Computed values

MoSi8As7S8(01-1) slab (space group P1, triclinic); r2SCAN+rVV10 (remark: perhaps lowered by a distortion); surface energy 0.37 J/m²
BaBi2Ta2O9 (barium bismuth tantalate) (space group Cmc21, orthorhombic), (511) slab; r²SCAN (remark: may be polar); surface energy 1.10 J/m²
In2SbP (space group I-42d), (102) surface; r2SCAN+rVV10; surface energy 0.67 J/m²
Bi2AsS2 (space group P-1), (001) surface; r2SCAN+D4; surface energy 0.17 J/m²
Ti3GeC2(0001) slab (space group P63/mmc, hexagonal); r²SCAN; surface energy 2.44 J/m²
Y-Mg-Cu compound YMg8Cu4 (space group I4/mmm, tetragonal), (310) slab; r²SCAN; surface energy 1.06 J/m²
Zr4Cu2In5 (space group P2/m), (001) surface; r²SCAN; surface energy 1.34 J/m²
Ba-Ca-Au compound Ba12CaAu7 (space group R-3, rhombohedral), (10-10) slab; r²SCAN; surface energy 0.44 J/m²
BaHg (space group Pm-3m), (221) surface; r²SCAN; surface energy 0.51 J/m²
B19 TiPd(111) slab (space group Pmma, orthorhombic); r²SCAN; surface energy 1.74 J/m²
spinel cadmium iron oxide(311) slab; r2SCAN+U+rVV10 (remark: may be polar); surface energy 1.49 J/m²
ordered SiSe0.75S0.25(310) slab (space group Pmn21, orthorhombic); r²SCAN (remark: perhaps lowered by a distortion); surface energy 0.10 J/m²
zirconium aluminum germanide (Zr4Al3Ge) (space group Pmm2, orthorhombic), (100) slab; r²SCAN; surface energy 1.86 J/m²
ZnInGeAs3 (space group Cm), (11-1) surface; r²SCAN; surface energy 0.69 J/m²
CsAuTe (space group Pmma), (012) surface; r2SCAN+rVV10; surface energy 0.28 J/m²
calcium palladium antimonide (CaPd4Sb2) (space group P42/mnm, tetragonal), (100) slab; r²SCAN; surface energy 0.97 J/m²
Er-Fe-Al compound ErFe5Al7 (space group Imm2, orthorhombic), (001) slab; r²SCAN; surface energy 1.78 J/m²
ordered CdTe0.5S0.5(30-1) slab (space group Cm, monoclinic); r2SCAN+rVV10; surface energy 0.46 J/m²
K2Pt(CN)6 (space group P-31m), (21-30) surface; r2SCAN+rVV10 (remark: perhaps lowered by a distortion); surface energy 0.26 J/m²
Mg-Pt-Al compound MgPt2Al (space group Fm-3m, cubic), (110) slab; r²SCAN; surface energy 1.17 J/m²
α-ditantalum carbide(01-12) slab (space group P-3m1, trigonal); r2SCAN+rVV10; surface energy 3.48 J/m²
K3BiO3 (space group I-43m), (310) surface; r²SCAN; surface energy 0.26 J/m²
copper indium selenide (CuIn2Se4) (space group I-4, tetragonal), (103) slab; r2SCAN+rVV10 (remark: perhaps lowered by a distortion); surface energy 0.54 J/m²
Ge15TcTe8Se8(11-3) slab (space group P1, triclinic); r²SCAN (remark: may be polar); surface energy 0.16 J/m²